Simulation summary

When trigonal Cr$_2$Ga$_2$Se$_5$ (space group P$\bar{3}$m1) is calculated with r²SCAN+rVV10 (remark: without LO-TO splitting), the top optical phonon is 284 cm⁻¹.

We ran r²SCAN on Ag6Si (space group P4/mmm) (remark: without LO-TO splitting) and found that its top optical phonon is 271 cm⁻¹.

When tetragonal calcium titanate (space group I4/mcm) (+0.75% uniaxial strain along [110]) is calculated with PBEsol (remark: without LO-TO splitting), the top optical phonon is 826 cm⁻¹.

We ran SevenNet-l3i5 (machine-learned potential) on rhombohedral ZnRhCl$_6$ (space group R$\bar{3}$) (remark: without LO-TO splitting) and found that its top optical phonon is 318 cm⁻¹.

When tetragonal NbPd$_5$Si (space group P4/mmm) is calculated with PET-OMat-S (machine-learned potential) (remark: without LO-TO splitting), the top optical phonon is 327 cm⁻¹.

When trigonal CoNi$_4$Al$_5$ (space group P3m1) is calculated with MACE-MPA-0 (machine-learned potential) (remark: without LO-TO splitting), the top optical phonon is 355 cm⁻¹.

We ran PBEsol on hexagonal Ba$_2$In (space group P$\bar{6}$2m) (remark: without LO-TO splitting) and found that its top optical phonon is 104 cm⁻¹.

We ran PBEsol on cubic Pb$_6$SnO$_8$ (space group Fm$\bar{3}$m) (remark: without LO-TO splitting) and found that its top optical phonon is 478 cm⁻¹.

We ran rVV10 on monoclinic C$_8$H$_7$SbO$_2$ (space group P2$_1$) (remark: without LO-TO splitting) and found that its top optical phonon is 3138 cm⁻¹.

We ran MACE-MPA-0 (machine-learned potential) on monoclinic Pb$_2$Cd$_6$Se$_7$S (space group Cm) (remark: without LO-TO splitting) and found that its top optical phonon is 209 cm⁻¹.

When YSc2Hf3N6 (space group C2/m) is calculated with PET-OMAD-S (machine-learned potential) (remark: without LO-TO splitting), the top optical phonon is 598 cm⁻¹.

When triclinic C$_{10}$H$_8$Br$_2$Cl$_2$N$_2$Pt (space group P$\bar{1}$) (at 2 GPa) is calculated with rVV10 (remark: without LO-TO splitting), the top optical phonon is 3147 cm⁻¹.

We ran r²SCAN+D3(BJ)-ATM on rhombohedral cesium niobate (space group R3m) (remark: without LO-TO splitting) and found that its top optical phonon is 673 cm⁻¹.

When monoclinic ScTaMo$_4$ (space group C2/m) is calculated with PET-OMat-S (machine-learned potential) (remark: without LO-TO splitting), the top optical phonon is 263 cm⁻¹.

When triclinic C$_{18}$H$_{10}$Cl$_2$O$_2$S$_2$ (space group P$\bar{1}$) (-3.6% uniaxial strain along [100], other dimensions held) is calculated with PET-MAD-S 1.6+D3(BJ) (machine-learned potential) (remark: without LO-TO splitting), the top optical phonon is 3204 cm⁻¹.

We ran PET-MAD-S 1.6+D3(BJ) (machine-learned potential) on C6Al2Cl10N2Te4 (space group P-1) (remark: without LO-TO splitting) and found that its top optical phonon is 1421 cm⁻¹.

We ran MACE-MPA-0 (machine-learned potential) on orthorhombic CoPdPt (space group Imm2) (remark: without LO-TO splitting) and found that its top optical phonon is 180 cm⁻¹.

When tetragonal Ta$_4$CoFe$_3$ (space group P4/mmm) is calculated with PET-OMat-S (machine-learned potential) (remark: without LO-TO splitting), the top optical phonon is 210 cm⁻¹.

We ran vdW-DF3-opt1 on BaAuSeF (space group P4/nmm) (remark: without LO-TO splitting) and found that its top optical phonon is 259 cm⁻¹.

We ran MACE-MPA-0 (machine-learned potential) on orthorhombic MnFe$_4$Ni$_3$ (space group Pmm2) (remark: without LO-TO splitting) and found that its top optical phonon is 252 cm⁻¹.

When Ni3Cu2Zn3 (space group Immm) is calculated with PET-OMat-S (machine-learned potential) (remark: without LO-TO splitting), the top optical phonon is 261 cm⁻¹.

When BaSrCl4 (space group P4/mmm) is calculated with GAM (remark: without LO-TO splitting), the top optical phonon is 194 cm⁻¹.

We ran PET-OMAD-S (machine-learned potential) on monoclinic Pb$_2$SiGe$_2$ (space group Cm) (remark: without LO-TO splitting) and found that its top optical phonon is 343 cm⁻¹.

When In4Al3As4P3 (space group R3m) is calculated with PET-OMAD-S (machine-learned potential) (remark: without LO-TO splitting), the top optical phonon is 422 cm⁻¹.

We ran PET-OMat-S (machine-learned potential) on RbTlZn2P2 (space group P-3m1) (remark: without LO-TO splitting) and found that its top optical phonon is 307 cm⁻¹.

When trigonal In$_2$PAs (space group P3m1) is calculated with r²SCAN (remark: without LO-TO splitting), the top optical phonon is 327 cm⁻¹.

When monoclinic In$_5$GaAs$_2$Sb$_4$ (space group Pm) is calculated with PET-OMAD-S (machine-learned potential) (remark: without LO-TO splitting), the top optical phonon is 156 cm⁻¹.

When tetragonal Ni$_3$Ag$_2$Cu$_2$ (space group I4mm) is calculated with SevenNet-l3i5 (machine-learned potential) (remark: without LO-TO splitting), the top optical phonon is 263 cm⁻¹.

We ran PBEsol on cubic NaBa$_2$O$_6$At (space group Fm$\bar{3}$m) (remark: without LO-TO splitting) and found that its top optical phonon is 681 cm⁻¹.

When triclinic C$_{20}$H$_{16}$Cl$_4$Cu$_4$P$_4$ (space group P$\bar{1}$) is calculated with r²SCAN+D3(BJ) (remark: without LO-TO splitting), the top optical phonon is 3187 cm⁻¹.

We ran PET-OMAD-S (machine-learned potential) on monoclinic NbMo$_4$PtAl$_2$ (space group Pm) (remark: without LO-TO splitting) and found that its top optical phonon is 372 cm⁻¹.

We ran MACE-MPA-0 (machine-learned potential) on tetragonal Sr$_2$Mo$_2$NO$_5$ (space group P4/mmm) (remark: without LO-TO splitting) and found that its top optical phonon is 506 cm⁻¹.